DFT results

gaseous IrCp(C4H6), name: (butadiene)(cyclopentadienyl)iridium by ωB97M-V//ωB97X-D3(BJ) (remark: not checked against measurements; the ion is at best metastable) → adiabatic electron affinity (the anion is rearranged) -0.70 eV, anion vertical detachment energy (the anion is rearranged) 1.35 eV
RuAl (Pm-3m), Ru substituting for Al at the (112) antiphase boundary, R = 1/2[11-1], after in-plane sliding away from the ideal structure by r²SCAN (remark: not checked against measurements; the guest's magnetic state differs between sites; may be too low, as whole planes slid) → segregation energy (on the site nearest the fault plane, negative if bound) -0.948 eV
amorphous HfO$_2$ with 6.7 OH per 100 Å² of surface, reaction O-H* + HfCp2Cl2 → O-Hf(C5H5)Cl2* + CpH (HfCp2Cl2 = dichlorobis(cyclopentadienyl)hafnium) at a full inhibitor layer of (dimethylamino)trimethylsilane (bound by SiMe3(NMe2) + H* → SiC3H9* + C2H7N; 2.5 per nm²), less one molecule per cell,, lateral cell area 1.19 nm², under 10 Pa of gas by transition-state theory on r²SCAN+rVV10 (remark: not checked against measurements; from a constrained structure, not a true saddle; one patch of a glass that a learned potential made; with estimated vibrations) → log10 of the prefactor of the reaction from the adsorbed state in s⁻¹ (250 °C) 11.6, log10 of the rate constant of the reaction from the adsorbed state in s⁻¹ (250 °C) -11.1
Si-I, interstitial C complexed with a substitutional Ga dopant, charge 0, spin 1/2, about C2v symmetry, nucleus: Si with 4 Si at 2.34 to 2.36 Å, 5.25 Å from the atom with the most spin, mean of 4 alike by HSE06 → net spin on the atom (in its Voronoi cell) 0.012 electrons, net s spin on the atom (in its PAW sphere) 0.001 electrons, net p spin on the atom (in its PAW sphere) 0.004 electrons
reaction SiH(SiH$_3$)$_2$-SiH$_3$ + H$_2$F$_3$⁻ (Si-Si cleavage, aqueous, Si cluster model), 3 additional explicit water molecules, 1 M etchant, associative mechanism by ωB97M-V/SMD//B3LYP-D4 (remark: this method missed its lab check) → Gibbs energy of the reactant complex relative to the separated reactants (25 °C) 30.5 kJ/mol, Gibbs energy of the first transition state relative to the separated reactants (Si-F forms and 3 H transfers, 25 °C) 77.7 kJ/mol, Gibbs energy of the intermediate relative to the separated reactants (adduct, 25 °C) 68.3 kJ/mol, Gibbs energy of the second transition state relative to the separated reactants (Si-Si breaks and 2 H transfers, 25 °C) 111.2 kJ/mol, Gibbs energy of the product complex relative to the separated reactants (25 °C) -48.9 kJ/mol
product complex of the gas-phase reaction Si(CH3)3(NHSi(CH3)3) + Si(O)(OSiH3)3 → Si(CH2)(CH3)2(NHSi(CH3)3) + Si(OH)(OSiH3)3, doublet; second reactant: a molecular model of a non-bridging oxygen, which is an Si-O radical; surface modeled: silica by ωB97M-V//ωB97X-D3(BJ) (remark: not checked against measurements) → enthalpy at 298 K relative to the separated reactants -127.6 kJ/mol
an isolated pair of neutral Co and Bi atoms, lowest electronic state found, spin-unrestricted by scalar-relativistic ωB97M-V (remark: unlike r2SCAN's) → net number of unpaired spins (1 Å apart) 0.00, net number of unpaired spins (1.6 Å apart) 2, net number of unpaired spins (2.2 Å apart) 2
amorphous phase of InGaZnO$_4$ (270 K/ps quench), Ga atom (bonded to 4 O at 1.82 to 1.87 Å), non-defective cell, melt-quench realization 2 by LAK on r²SCAN geometries (remark: such values missed their lab check; a learned potential made the glass) → quadrupole coupling C_Q of ⁷¹Ga 9.4 MHz
strontium-doped wurtzite Zn$_{0.67}$Mg$_{0.33}$O (8.33% of cation sites), fully relaxed Zn$_{28}$Mg$_{16}$Sr$_4$O$_{48}$ supercell, one special quasi-random structure by HSE06 (remark: not checked against measurements) → longitudinal sound speed along c at open circuit 6.49 km/s
SiGe (space group F-43m) doped with In to 1.5×10²¹ cm⁻³ (6.25% substitution of Ge), ordered alloy, neutral dopants in a periodic supercell, undoped r2SCAN lattice parameters, without SOC by TASK on r²SCAN geometries (remark: not checked against measurements) → Fermi level below the valence band edge (undoped host with as many holes in jellium) 0.499 eV
ZrO$_2$ in the tetragonal P42/nmc structure with Er replacing 18.8% of the cations, charge-balanced by vacancies on 4.69% of the O sites, fully relaxed Zr$_{26}$Er$_6$O$_{61}$ supercell, one special quasi-random structure by LDA (remark: the same calculation in r2SCAN+rVV10 missed its lab check; the tetragonal cell is distorted, and is tetragonal only on average; nearer to cubic than to tetragonal) → mean static permittivity (at fixed strain) 30.9, lowest principal static permittivity (at fixed strain) 28.5, middle principal static permittivity (at fixed strain) 29.8, highest principal static permittivity (at fixed strain) 34.3
wurtzite AlN with Ga on 12.5% of the cation sites and Y on 12.5% of the cation sites, stress-free, one quasi-random Al36Ga6Y6N48 cell by GGA-PBEsol → static permittivity perpendicular to c (at fixed strain) 9.62, static permittivity along c (at fixed strain) 11.56
H_ad on PtSi(011) (Si termination), axes b < a < c, 1.3 H atoms/nm², most stable site by BEEF-vdW on rescaled rev-vdW-DF2 geometries (remark: the same calculation in rev-vdW-DF2 missed its lab check on pure metals; run without spin, though it may be magnetic) → adsorption energy (H taken from gaseous ½ H2, negative if exothermic) -0.59 eV
clean (2×1)-reconstructed Si$_{0.75}$Ge$_{0.25}$(001) under −1.0% epitaxial strain, matched to Si, reaction B (adatom) + Si (top layer) → B (top layer) + Si (adatom) (an adatom's exchange into the top layer), periodic surface cell, 2.36 nm² by transition-state theory on r²SCAN+rVV10 (remark: not checked against measurements; one random arrangement of the alloy) → log10 of the rate constant of crossing the barrier in s⁻¹ (400 °C) 5.5, log10 of the rate constant of crossing the barrier in s⁻¹ (600 °C) 7.2, log10 of the rate constant of crossing the barrier in s⁻¹ (800 °C) 8.4, log10 of the rate constant of crossing the barrier in s⁻¹ (1000 °C) 9.1
the reaction MoO(OH)Cl2* + H* → MoOCl2* + H2O* on Mo(111) by r²SCAN+rVV10//rev-vdW-DF2 (remark: this method puts whole depositions too far uphill) → reaction energy (each species adsorbed separately) 1.15 eV
AlCl adsorbate on the Al/Sc-terminated Al$_3$Sc(111) facet by r²SCAN+rVV10//rev-vdW-DF2 (remark: the same calculation in rev-vdW-DF2 missed its lab check on binding energies) → harmonic free energy of adsorption at 10 Pa (200 °C) -1.35 eV, harmonic free energy of adsorption at 10 Pa (300 °C) -1.12 eV, harmonic free energy of adsorption at 10 Pa (400 °C) -0.89 eV
amorphous SiBCN with 8% H (modelled as Si28B24N54C8H10), reaction Si-C + HBr → Si-Br + H-C of one molecule with one Si-C bond, at one 1.93 Å bond picked for a low transition state, with the attacked Si bonded to 3 N and 1 C, and the leaving C to 2 B and 2 Si at angles of 95°, 112° and 129° to the bond by transition-state theory on r²SCAN+rVV10 (remark: not checked against measurements; the glass is a bond-switching model; no tunnelling or back reaction) → log10 of the prefactor in s⁻¹ (including the zero-point term, 25 °C) 13.3, log10 of the prefactor in s⁻¹ (including the zero-point term, 400 °C) 12.7, log10 of the prefactor in s⁻¹ (including the zero-point term, 900 °C) 12.6
IrIn$_2$ (Fddd), r2SCAN-optimized geometry with lattice parameters a < b < c by LAK → ballistic conductance per area (across the (111) plane) 0.553 ×10¹⁵ S/m²
α-cristobalite SiO$_2$(101) terminated by 4.9 non-geminal single silanol groups per nm², reaction Hf-O-H* + SiH3(NiPr2) → Hf-O-SiH3* + HNiPr2 (next cycle's ligand exchange; following O-H* + HfCl4 → O-HfCl3* + HCl and then O-HfCl3* + H2O → O-HfCl2(OH)* + HCl and then O-HfCl2(OH)* + H2O → O-HfCl(OH)2* + HCl and then O-HfCl(OH)2* + H2O → O-Hf(OH)3* + HCl; the grafted Hf is bonded to one O and one OH of the surface), periodic surface cell, 1.63 nm² by r²SCAN+rVV10 (remark: not checked against measurements) → adsorption energy before reaction (negative if bound) -0.86 eV, reaction energy (from the separated reactants to the separated products) -0.75 eV, reaction energy (from the separated reactants to the separated products, at the best site found) -0.86 eV, reaction energy (from the separated reactants to the adsorbed products, before desorption) -1.53 eV, desorption energy of the gaseous product 0.78 eV
hydroxyl-terminated α-Al$_2$O$_3$(0001) at a bridging OH coverage of 15.3 nm⁻², Zr atom (bonded to 4 N, and to O of the surface) of intact adsorbed Zr(NMe2)4, surface concentration Γ = 0.73 nm⁻² by HSE06 ΔSCF on r²SCAN+rVV10 geometries (remark: not checked against measurements; less sure for a transition metal in a compound) → core-level Zr 3d5/2 binding-energy shift (relative to Zr bonded to 4 N in gaseous Zr(NMe2)4) -0.40 eV
β-Si3N4(0001) with 6.0 NH2 and 6.0 NH per nm², band of the N-H stretch of NH bonded to two Si (one mode per cell) at the reacting site after the step N-HfCl3* + NH3 → N-HfCl2(NH2)* + HCl (earlier: HfCl4 binds at N-H and loses Cl as HCl), 1.5 nm² cell by GGA-PBEsol (remark: not checked against measurements; the product may have lower forms) → infrared intensity (per cell, field normal to the surface) 12 km/mol
a single Rh adatom at an A step (with a square microfacet), with Ta in every second site of its edge, of Rh(111) by GGA-PBEsol (remark: the same calculation in r2SCAN+rVV10 missed its lab check on barriers; the added element's arrangement is assumed) → hopping barrier on the upper terrace 0.232 eV, hopping barrier along the step's foot 1.000 eV, barrier for descending the step by a hop, from its upper edge 0.661 eV, Ehrlich-Schwoebel barrier by a hop (descent saddle less terrace saddle) -0.222 eV, barrier for descending the step by exchange, from its upper edge 0.466 eV, Ehrlich-Schwoebel barrier by exchange (descent saddle less terrace saddle) -0.417 eV
aqueous Si-C bond scission in Si(OSiH$_3$)$_3$-CH$_3$ (low-k OSG cluster model) by 2 HF, associative alternative to the most favorable pathway found, 1 M etchant as a preformed complex, 3 added explicit waters by LC-ωPBE-D3(BJ)/SMD//B3LYP-D4 (remark: this method missed its lab check) → Gibbs energy barrier at 25 °C (largest rise from the reactants or any minimum reached first) 185.2 kJ/mol
the gas-phase ligand exchange Pt(CH3)2(cod) + AlCl3 → Pt(CH3)(cod)Cl + Al(CH3)Cl2, cod: 1,5-cyclooctadiene by transition-state theory with Eckart tunneling on ωB97M-V//ωB97X-D3(BJ) (remark: not checked against measurements; part of the path wasn't followed, so the barrier may be higher; overstated, as the saddle lies below the reactants) → log10 of the reaction probability per collision (100 °C, high-pressure limit) -1.0, log10 of the reaction probability per collision (200 °C, high-pressure limit) -0.7, log10 of the reaction probability per collision (300 °C, high-pressure limit) -0.9, log10 of the reaction probability per collision (400 °C, high-pressure limit) -1.5
interstitial O in amorphous In-Ga-Zn-O with an In:Ga:Zn atomic ratio of 2:1:2, at a site where it rests at charge 0 as a peroxide ion, with O bonded to Zn at 1.99 Å, Zn at 2.05 Å, and O bonded to Ga at 2.10 Å, In at 2.24 Å, Zn at 2.25 Å by HSE06 (remark: a learned potential made the glass; not checked against measurements, and a related check on crystals missed; the RPA puts such levels lower in energy; one site in one model) → transition level below conduction band (0/-2) 0.69 eV
amorphous In-Ga mixed oxide with a molar In-to-Ga ratio of 2:1, O vacancy (charge +1; the missing O was bonded to 2 In and 1 Ga; nearest metals In at 1.8 Å, In at 2.1 Å, Ga at 2.6 Å, Ga at 3.2 Å and Ga at 3.4 Å) by HSE06 (remark: not checked against measurements; a learned potential made the glass) → energy relative to the mean of the two neighbouring charge states (positive if this form is never stable) 1.09 eV
gas-phase electron–GaCl(OH) collision process yielding the Ga(OH)⁺ fragment ion, a neutral Cl atom and 2 free electrons by B2GP-PLYP-D3(BJ)//ωB97X-D3(BJ) (remark: not checked against measurements) → thermochemical threshold energy at 0 K 11.69 eV
the reaction AlH(CH3)2* → Al(CH3)2* + H* on Al-terminated θ-CuAl2(001) precovered with 21.9 Cu per nm², 1.46 nm² cell by r²SCAN+rVV10//rev-vdW-DF2 (remark: the same calculation in rev-vdW-DF2 missed its lab check on clean surfaces' barriers; the layer has a lower arrangement that the search missed; the barrier may be too high, as the path starts above the reactants' lowest state; the surface itself rearranges; counts from the reactant's rearranged layer; the layer is metastable; the top lies below the separated reactants or products) → energy of the transition state relative to the gas-phase reactant -2.92 eV, energy of the transition state less that on the clean surface, both relative to the gas -1.82 eV
Ir5/W(110), minimum-energy configuration found, non-reacted with the surface by GGA-PBEsol (remark: the same calculation in r2SCAN+rVV10 missed its lab check) → binding energy per atom against isolated adatoms (positive if bound) 0.27 eV, energy to detach one atom as an isolated adatom 0.46 eV, energy per atom relative to the bulk metal -0.32 eV, binding energy per atom against free atoms (positive if bound) 8.70 eV, energy to split into adsorbed clusters of 3 and 2 atoms 0.84 eV
unimolecular gas-phase decomposition of ZnH(CF$_3$) to ZnH + CF$_3$ by CCSD(T)//ωB97X-D3(BJ) (remark: not checked against measurements) → bond dissociation energy at 0 K 3.32 eV
perovskite SrZrO3 with 2 Ca for Sr in 8 formula units, one quasi-random cell, stress-free, space group P21/m, pseudocubic axes a ≤ b ≤ c by GGA-PBEsol (remark: the same calculation in PBEsol on the r2SCAN+rVV10 structure missed its lab check) → optical permittivity along a 4.65, optical permittivity along b 4.67, optical permittivity along c 4.71
α-GeSe, O dopant on a Se site by HSE06 (remark: a charge may not be stable) → transition level above valence band (0/-2) 1.35 eV, transition level below conduction band (0/-2) 0.01 eV